Computed values

crystal, symmetry, case, method, remark, result
GaAlS2Se, Cm, -, DFT (LDA), -, hole mass (harmonic mean over directions) 0.921 m_e; shear modulus (Hill average) 24.68 GPa; Young's modulus (Hill average) 61.22 GPa; Poisson's ratio (Hill average) 0.240; longitudinal speed of sound in a polycrystal 4.426 km/s
Cd3ZnSTe3, P3m1, -, Stillinger-Weber (force field), without LO-TO splitting, highest zone-center phonon frequency 341 cm-1
HfZrGe2, R-3m, -, PET-MAD-S 1.6 (machine-learned potential), -, shear modulus (Hill average) 51.22 GPa; Young's modulus (Hill average) 134.0 GPa; elastic constant C11 183.1 GPa; elastic constant C12 63.97 GPa; elastic constant C13 99.51 GPa; elastic constant C33 153.2 GPa
MgSbO2F, P21/m, under uniaxial strain of +2% in the [001] direction, r²SCAN+rVV10, -, lowest optical phonon at the zone centre (negative if imaginary) 93.03 cm⁻¹
BeZn2CdSe4, P-42m, -, PET-OMAD-S+D3(BJ) (machine-learned potential), -, shear modulus (Hill average) 27.28 GPa; Young's modulus (Hill average) 72.09 GPa; highest zone-centre vibration of the computed cell 476.0 cm⁻¹; energy of mixing from BeZn3Se4 and BeCd3Se4 in the P-43m structure 13.24 meV/atom; Poisson's ratio (Hill average) 0.321; longitudinal speed of sound in a polycrystal 4.346 km/s
HfNb2N, P4/nmm, -, PET-MAD-S 1.6 (machine-learned potential), without LO-TO splitting, highest zone-center phonon frequency 548 cm-1
Ga2Al2As2PSb, P2, -, DFT (LDA), -, formation energy -0.3 eV/atom
Rh4Zn3Al, I4/mmm, -, optPBE-vdW, -, lowest optical phonon at the zone centre (negative if imaginary) 121.0 cm⁻¹